Crystal  Symmetry  Theory  Bulk elastic modulus [GPa]
Al₂Co₃Ti₂  R3m, #160  PET-OMat-S (machine-learned potential)  127
S₇SeTa₄  R3m, #160  rVV10  46
Ga₈MgPd₆  R3̄, #148  SevenNet-l3i5 (machine-learned potential)  99
BaSrIrBiO6  P1  DFT-PBEsol  129
Cu₆GeZn₅  P2/m, #10  PET-OMat-S (machine-learned potential)  105
CrMn₄Nb₅  P4/mmm, #123  PET-OMat-S (machine-learned potential)  205
BaCa₈Sr₄  C2/m, #12  DFT-PBEsol  15
Pb3S2Te  C2/c  MACE-MPA-0 (machine-learned potential)  39
Bi₄MgSr₂Zn  I4̄m2, #119  DFT-PBEsol  36
CuPt₂Ti  I4/mmm, #139  PET-OMat-S (machine-learned potential)  203
half-Heusler AsHfRh  F4̄3m, #216  PET-OMat-S+D3(BJ) (machine-learned potential)  165
NaSr3PbB3N6  R-3m  hybrid DFT (HSE06)  78
Ag₈Cu  R3̄, #148  MEAM (force field)  116
Ca₆GePd₂  P6̄2m, #189  MACE-MPA-0 (machine-learned potential)  35
AgScYZn  F4̄3m, #216  PET-OMAD-S (machine-learned potential)  73
Ti12Sn3Pb  Imm2  DFT-PBEsol  124
Pt3Pd2Ga  C2/m  DFT-PBEsol  231
BaCaLaSrTe₄  P2/m, #10  DFT-PBEsol  42
CoNb₃RhV₃  R3, #146  DFT (r2SCAN)  213
Ga₂Mg₃Rh  Immm, #71  DFT-PBEsol  71
Si₄TiV  C2/m, #12  SevenNet-l3i5 (machine-learned potential)  139
Sc8As2Se5S  Immm  PET-OMAD-S (machine-learned potential)  93
MgPdPtZr  F4̄3m, #216  PET-OMAD-S (machine-learned potential)  141
In₃LiNa₂Nb₃Rh₃  Imm2, #44  hybrid DFT (HSE06)  140